## Rh(acac)(cod) adsorbed on Rh(100), acac: acetylacetonate, cod: 1,5-cyclooctadiene
rev-vdW-DF2 results
remark: some starts fell apart, so it may be short-lived
d_max(C-O) within the adsorbate: 1.37 angstrom
d_max(Rh-C) within the adsorbate: 2.19 angstrom
carbon–hydrogen bond length in the adsorbate: 1.16 angstrom

## Co(CO)2 adsorbed on the CO-precovered (6.6 nm⁻²), Al/Co-terminated CoAl(110) surface, surface cell area 0.91 nm²
rev-vdW-DF2 results
remark: the program warned about an electronic state; the layer rearranges into a higher form than its reference, and a lower one may exist
d_max(C-O) within the adsorbate: 1.25 angstrom